Simulation summary

Formula	Symmetry	System	Theory	Remark	Result
Bi4Sb2S9	C2/c	Br on the S site (Br_S)	the study of a defect in HSE06 (with r2SCAN+rVV10's lattice and size correction)	-	EC − ED (HSE06) 0.38 eV; defect acceptor charge transition level (CTL) relative to EV from the HSE06 hybrid functional 1.62 eV; HSE06-calculated depth ΔE of the deepest defect level from the closer of Ec and Ev 0.38 eV
BaAl2Ti2O8	C2/c	-	r2SCAN meta-GGA	-	electron self-trapping energy 1.19 eV; electron polaron level below the CBM 2.53 eV
LiTi3O6	Cm	-	r2SCAN meta-GGA	-	modulus of rigidity (G) 71 GPa; Young's modulus 189 GPa
YB3O6	Ibam	-	r2SCAN meta-GGA	-	bulk elastic modulus 155 GPa
tetragonal TmAgTe2	-	-	derived from a search for surface states (r2SCAN+rVV10)	4f levels left out	semi-local surface gap normalised to the bulk value, Eg,surf/Eg,bulk 98 %
Lu3TlC(1 1 0) surface	Pm-3m	-	r2SCAN meta-GGA	-	vacuum work function 2.44 eV
monoclinic Tm2S3	P21/m	palladium-for-thulium substitution	the study of a defect (r2SCAN, against HSE06's band edges)	-	mid-gap defect formation energy in the most favourable chemical-potential limit 1.38 eV
KAg7Mg16Al8Te32	I-42m	-	HSEsol	-	calculated bandgap 2.60 eV